Simulation summary

crystal, case, method, remark, result
vacuum-separated ZrO2 (001) slab containing 4 cation planes and constructed from the non-centrosymmetric orthorhombic structure (space group Pca2_1), "polar c axis, 27 Å² surface cell with 2 H2O adsorbed per face and 1 H⁺ moved from the P+ face to the P− face", HSE06 on r²SCAN+rVV10 geometries, "not checked against measurements; rough, as the bare film leaves this phase", cumulative H2O adsorption energy per cell on the initially bare film (negative if energetically favoured) -4.740 eV
vacuum-separated HfO2 (011) slab containing 8 cation planes and constructed from the non-centrosymmetric orthorhombic structure (space group Pca2_1), "bulk P along [001], 2 surface oxygen per face per 37 Å² cell replaced, each by 2 fluorine atoms", LDA on r²SCAN+rVV10 geometries, "not checked against measurements; includes the effect of the field from its faces' net charge; rough, as the bare film leaves this phase", "reaction energy relative to the bare film per O replaced by 2 F, consuming HF and releasing H2O (negative if favorable) -2.054 eV"
a free-standing (011) film of 8 cation layers cut from polar orthorhombic (Pca21) Hf0.5Zr0.5O2, "polar axis c, Hf and Zr in alternate planes, with 1 × (NH2⁻ added on the positive face and H⁺ added on the negative face) per 37 Å² cell", PBEsol on r²SCAN+rVV10 geometries, "not checked against measurements; rough, as the bare film leaves this phase", "ΔE per surface charge pair added by NH3 uptake, vs. the bare slab (negative if favorable) -0.253 eV"